Formula, Space group, Theory, min. optical phonon freq. (Γ point) [cm-1], Maximum zone-center phonon frequency with LO-TO splitting [cm-1]
cubic LaCs3Cl6, Fm-3m, r2SCAN+rVV10, -60, 282